Simulation summary

r²SCAN run on CrFeV4 (space group P4/mmm, no. 123) finished: mean Cr spin magnetic moment including the spin polarization it induces = 1.01 Bohr magnetons, mean Fe spin magnetic moment including the spin polarization it induces = 1.73 Bohr magnetons
r2SCAN+rVV10 run on F9O2RbRe2 (space group P2/c, no. 13) finished: mean Re spin magnetic moment including the spin polarization it induces = 1 Bohr magnetons
r²SCAN run on CuSe4Ti2 (space group C2/m, no. 12) finished: mean Ti spin magnetic moment including the spin polarization it induces = 0.43 Bohr magnetons
r2SCAN+U+rVV10 run on ordered Hf0.5Ti0.5I3 (space group C2/m, no. 12) finished: mean Ti spin magnetic moment including the spin polarization it induces = 2 Bohr magnetons
r²SCAN run on Pd4Pt (space group I4/m) finished: mean Pd spin magnetic moment including the spin polarization it induces = 0.40 Bohr magnetons, mean Pt spin magnetic moment including the spin polarization it induces = 0.56 Bohr magnetons
r²SCAN run on FeIrO6Sr (space group P312, no. 149) finished: mean Fe spin magnetic moment including the spin polarization it induces = 3.87 Bohr magnetons, mean Ir spin magnetic moment including the spin polarization it induces = 2.64 Bohr magnetons
r²SCAN run on Li5O5Os (space group C2/m, no. 12) finished: mean Os spin magnetic moment including the spin polarization it induces = 2.57 Bohr magnetons
r²SCAN run on AuPt2V (space group P4/mmm, no. 123) finished: mean V spin magnetic moment including the spin polarization it induces = 1.35 Bohr magnetons
r²SCAN run on Mg4Sr3Y (space group P4/mmm, no. 123) finished: mean Y spin magnetic moment including the spin polarization it induces = 0.24 Bohr magnetons
r²SCAN run on TaNi4Pt (space group F-43m) finished: mean Ni spin magnetic moment including the spin polarization it induces = 0.21 Bohr magnetons
r2SCAN+U run on EuCuScS3 (space group Cmcm) finished: mean Eu spin magnetic moment including the spin polarization it induces = 6.99 Bohr magnetons
r²SCAN run on Tl2IrF6 (space group P-3m1) finished: mean Ir spin magnetic moment including the spin polarization it induces = 1 Bohr magnetons
r2SCAN+rVV10 run on AuSb2H4F16 (space group P-1) finished: mean Au spin magnetic moment including the spin polarization it induces = 1 Bohr magnetons
r²SCAN run on FeHfP (space group Pnma, no. 62) finished: mean Fe spin magnetic moment including the spin polarization it induces = 1.89 Bohr magnetons
r2SCAN+rVV10 run on CrK2Se3 (space group C2/c, no. 15) finished: mean Cr spin magnetic moment including the spin polarization it induces = 2 Bohr magnetons
r²SCAN run on Cs2RbRuO4 (space group C2) finished: mean Ru spin magnetic moment including the spin polarization it induces = 1 Bohr magnetons